crystal	space group	functional	result
tetragonal Sr2Pt4SbAs3	P-4m2, #115	r²SCAN	ħω_p (intraband, unscreened) 3.94 eV; lowest bare plasma energy over all polarisations 2.67 eV; lowest volume plasmon energy Ep 14.48 eV; quasi-static Q_LSPR (−ε1/ε2) at 633 nm 0.27; αs (opaque sample) 44 %; daylight transmittance of a 10 nm film 40 %
tetragonal BaMg2Ge2	P4/nmm, #129	r²SCAN	Re εr at 633 nm wavelength 10; Im(ε) at 633 nm 9.7